First-principles data

According to r²SCAN+rVV10, CdZnS₂ [R32, #155] has a net magnetization of 0.0 μ_B/atom.
At the r²SCAN level, the (110) surface of B2 IrAl [Pm-3m] shows a specific surface energy of 2.0 J/m².
At the r²SCAN level, YRh3 [R-3m] shows a D_calc of 9.64 g/cm^3, a ΔE vs. competing phases of 6 meV per atom, an atomization energy per atom of 5.69 eV/atom and a D(E_F) of 0.91 per eV per atom.
According to r²SCAN, Mn₅Ge₂ [Ibam, #72] has a lowest E_f (antisite pair) of 1.97 eV.
At the r²SCAN+U level, Ca₄Fe₁₄O₂₅ [R32, #155] (elements: metals) shows a lowest E_f (antisite pair) of 0.45 eV.
According to r²SCAN, LiSn₂F₉ [P3̄c1, #165] has a r2SCAN high-frequency relative permittivity of 2.19.
At the r²SCAN level, KTi₃Mo₁₀S₂₆ [P6₃/m, #176] shows a D_calc of 3.39 g/cm^3, a ΔE vs. competing phases of 70 meV per atom and an atomization energy per atom of 4.77 eV/atom.
According to r²SCAN, Mn₁₀AlSi₉N₂₀ [I4̄, #82] has a heat of formation of -1.0 eV/atom.
According to r²SCANh, Y₁₇Fe₆SbO₃₆ [P1, #1] has a volume of 13 Å^3/atom.
According to r²SCAN+rVV10, Bi₂₃MoSe₃₀S₆ [Cm, #8] has a heat of formation of -0.4 eV/atom.
According to PBEsol, the NaSr₃O₃F(100) surface [I4̄3m, #217] has a VBM depth below vacuum of 3.6 eV.
According to the RPA on parting layers (on PBEsol's orbitals, with r²SCAN+D4's spacing and relaxation), Ge₂As₂Te₅ [P3̄m1, #164] has an ACFDT-RPA exfoliation energy E_exf of 17.6 meV/Å².
According to r²SCAN, Mn2GeO6 [P42/mnm] has a volume of 9 Å^3/atom.
According to r²SCAN+rVV10, the orthorhombic osmium diboride(110) surface [Pmmn, #59] has a specific surface energy of 2.5 J/m².
At the HSE06 level, Ca₃V₁₂O₂₉(BO₃) [P1, #1] shows a computed electronic band gap of 2.0 eV.
According to r²SCAN, Hf₅BN₃ [P3m1, #156] has a D_calc of 12.97 g/cm^3, a ΔE vs. competing phases of 117 meV per atom, an atomization energy per atom of 7.22 eV/atom and a D(E_F) of 0.40 per eV per atom.
At the r²SCAN+rVV10 level, CsCuTeS₇ [P1̄, #2] shows a D_calc of 3.21 g/cm^3, a ΔE vs. competing phases of 83 meV per atom and an atomization energy per atom of 3.14 eV/atom.
At the r²SCAN level, Pd₂Cu₉Au₂Zn₃Sb₂ [I4/mmm, #139] shows a D_calc of 10.39 g/cm^3, a ΔE vs. competing phases of 54 meV per atom, an atomization energy per atom of 3.42 eV/atom and a D(E_F) of 0.31 per eV per atom.
At the r²SCAN level, Hf₂BO [R3̄m, #166] shows a heat of formation of -1.7 eV/atom.
According to r²SCAN+rVV10, ZnInAsSe3 [Pmn21] has a volume of 27 Å^3/atom.
According to r²SCAN, Ba₃Ni₁₇Ga₁₀ [R3̄m, #166] has a net magnetization of 0.0 μ_B/atom.
At the r²SCAN level, Hf₃BOTe [Pmma, #51] shows a heat of formation of -1.3 eV/atom.
According to r²SCAN, Th₁₃N₁₄ [P1̄, #2] has a volume of 17 Å^3/atom.
At the r²SCAN level, Ti₄ReN₅ [I4/m, #87] shows a D_calc of 7.78 g/cm^3, a ΔE vs. competing phases of 163 meV per atom, an atomization energy per atom of 6.46 eV/atom and a D(E_F) of 0.46 per eV per atom.
At the HSE06 level, Ba2YBiO6 [R-3] shows a net magnetization of 0.0 μ_B/atom.
According to r²SCAN+rVV10, rock-salt tin telluride has a net magnetization of 0.0 μ_B/atom.
At the r²SCAN level, Sc₂OsSi₂ [C2/m, #12] shows a heat of formation of -0.9 eV/atom.
At the HSE06 level, Cs2Li2SeS [C2/m] shows a volume of 31 Å^3/atom.
According to r²SCAN, Y3ZnPO3F2 [R-3m] has a computed electronic band gap of 1.7 eV.
According to r²SCAN, Ba₄Bi₆O₁₉ [I23, #197] has a heat of formation of -1.6 eV/atom.
According to the study of a defect (r²SCAN+rVV10, against HSE06's band edges), interstitial H in Be2PoTe [Pmc21] has an E_f(defect) at E_F = (E_V + E_C)/2 for the most favorable chemical potentials of 1.29 eV.
At the HSE06 level, NaCaSiTe3 [C2/m] shows a computed electronic band gap of 2.7 eV.